Computed values

We ran PBEsol on the (11-20) surface plane of hexagonal BaCaAs₂ (space group P-6m2) (11.8-Å-thick slab) and found that its vacuum work function is 2.82 eV.

We ran vdW-DF2 on the (10-10) surface plane of hexagonal Y₃RuAl₃Sn₂ (space group P-62m) (6.2-Å-thick slab) and found that its vacuum work function is 3.43 eV.